The P_Si-V_Si associate in α-quartz silica (space group P3_221, #154) (charge -3, C1 symmetry, atom: the defect's P, with 4 O as neighbours) was studied in r²SCAN (remark: further local modes may be missing), where its on-site force constant along the stiffest axis (all other atoms fixed) equals 94.5 eV/Å², its self-force constant along the middle principal axis with the rest of the lattice frozen equals 50.0 eV/Å² and its on-site force constant along the softest direction (all other atoms fixed) equals 47.4 eV/Å².

Interstitial sodium at the basal 30° Shockley partial with an carbon core in silicon carbide (space group P6_3mc, #186) (4H polytype, Burgers vector 1/3⟨1-100⟩, line along ⟨11-20⟩, glide plane (0001), core structure: glide set, with its core atoms paired along the line, one defect per 12.3 Å of line) was studied in HSE06 on r²SCAN geometries (remark: the same calculation in r2SCAN missed its lab check in Si), where its Eb to the dislocation (q = +1, Eb > 0 attractive) equals 3.17 eV.

SiBrCl adsorbed on Si-terminated t-MoSi2(112) was studied in rev-vdW-DF2, where its shortest Si-Si bond length at the adsorbate/surface interface equals 2.28 angstrom, its shortest interfacial Si–Mo bond, adsorbate Si to surface Mo equals 2.54 angstrom, its r(Cl–Si) within the adsorbate equals 2.10 angstrom and its r(Si–Br) within the adsorbate equals 2.26 angstrom.

The reaction MoOCl4 → MoOCl3* + Cl* at a full inhibitor layer of acetic acid (bound by AcOH → C2H3O2* + ½ H2; 7.4 per nm²), less one molecule per cell, on clean (110) facet of W (1.48 nm² cell, gas at 10 Pa) was studied in transition-state theory on rev-vdW-DF2//r²SCAN+rVV10 (remark: not checked against measurements; a product has no bond to the surface, and might desorb; each molecule is taken to wait as the bound ion; the adsorbed precursor is ionized, so this holds only at about one per cell; the inhibitors move aside, over an unknown barrier; the product can fall back, so it assumes a further step that takes 1 s; the top may be a constrained point on the way into the layer; with estimated vibrations), where its common logarithm of the net per-site reaction rate in s⁻¹ at 250 °C, competition from other reactions ignored equals -7.5, its common logarithm of the net per-site reaction rate in s⁻¹ at 400 °C, competition from other reactions ignored equals -6.1 and its common logarithm of the net per-site reaction rate in s⁻¹ at 550 °C, competition from other reactions ignored equals -6.1.

Within ωB97M-V/C-PCM//B3LYP-D4, the aqueous cleavage of the Si-H bond of Si(BH3⁻)(SiH3)(OH)-H (a cluster model of silicon with boron) by HF (3 further explicit waters, etchant at 1 mol/L, an alternative to the lowest path found, dissociative path) (remark: this method missed its lab check; rough, as a constrained structure stands in for a saddle) is found to have a Gibbs energy of activation at 25 °C taken as the largest increase from the reactants or any preceding minimum of 114.7 kJ/mol.

Within r²SCAN, the hcp Ru(0001) / 3.5 O atoms per nm² / fcc Rh(111) junction (listed from the bottom up, strained by up to 0.3%, close-packed rows parallel) (remark: an idealized interface; a lower structure may exist) is found to have a mean net Bader charge on interlayer O of -0.82 e, a minimum O-Ru distance of 1.94 angstrom and a minimum O-Rh distance of 1.93 angstrom.

the gas-phase dissociative electron attachment e⁻ + InH3(SMe2) → InH3⁻ + Me2S was studied in PBE0-D3(BJ)//ωB97X-D3(BJ) (remark: not checked against measurements), where its thermochemical onset at 0 K equals 0.10 eV.

An In atom (bonded to 5 O; 3.34 Å from the defect) at interstitial H (charge -1; as a hydroxyl; nearest metals In at 2.3 Å, In at 2.7 Å, Zn at 2.8 Å, In at 2.8 Å and Zn at 3.0 Å) in non-crystalline In-Zn oxide of metal composition In:Zn = 1:1 was studied in LAK on r²SCAN geometries (remark: such values missed their lab check, which had only other elements; a learned potential made the glass; it may ionize in a larger cell; metals trap two of the electrons, and in HSE06 such forms are almost never as stable as charge +1; includes a lasting rearrangement of the glass), where its ¹¹⁵In quadrupolar coupling constant C_Q equals 226 MHz.